Computed values

At the rMS-RPBEl level, Al₄Co₈Nb₃Hf (Pm3̄m, #221) shows a calculated band gap of 0.00 eV.
According to LC-ωPBE, Al₂NP (R3m, #160) (at a pressure of 6 GPa) (remark: doubtful) has a calculated band gap of 5.14 eV.
According to HSE06+D3(BJ), 1T-silicon ditelluride has a calculated band gap of 0.00 eV.
At the DFT-HSE06 level, Cs2NiF6 (Fm-3m) shows a calculated band gap of 4.01 eV.